DFT results

formula & system & method & remark & result \\
\hline
bare Ni(111) & ordered monolayer of the amine C6H7N (R-NH2 → RNH2*, R = phenyl), 4.81 molecules per nm², 2 per cell & rev-vdW-DF2 & not checked against measurements & reaction energy per molecule (from the uncoated surface and the gas, negative if favourable) -0.86 eV; reaction energy per area (from the uncoated surface and the gas, negative if favourable) -4.1 eV/nm²; work function of the uncoated surface 5.36 eV \\
bare (110)-oriented RuAl surface & ordered monolayer of the thiol C2H6S (R-SH → RS* + ½ H2, R = ethyl), 2-molecule cell, 3.19 molecules/nm² & BEEF-vdW on rev-vdW-DF2 geometries & not checked against measurements; r2SCAN+rVV10's magnetism here may be an artefact & reaction energy per molecule (from the uncoated surface and the gas, negative if favourable) -1.78 eV; work function of the uncoated surface 4.91 eV \\
bare Ta(110) substrate & ordered monolayer of the sulfonic acid C12H26O3S (R-SO3H → RSO3* + ½ H2, R = dodecyl), 1-molecule cell, 4.35 molecules/nm² & rev-vdW-DF2 & not checked against measurements & reaction energy per molecule (from the uncoated surface and the gas, negative if favourable) -3.38 eV; reaction energy per area (from the uncoated surface and the gas, negative if favourable) -14.7 eV/nm²; work function of the uncoated surface 4.98 eV \\
clean wurtzite ZnO(10-10) & ordered monolayer of the carboxylic acid C9H18O2 (R-COOH → RCOO* + H*, R = octyl, H* on a surface anion), 2-molecule cell, 3.98 molecules/nm² & rev-vdW-DF2 & not checked against measurements & reaction energy per molecule (from the uncoated surface and the gas, negative if favourable) -2.63 eV; reaction energy per area (from the uncoated surface and the gas, negative if favourable) -10.4 eV/nm² \\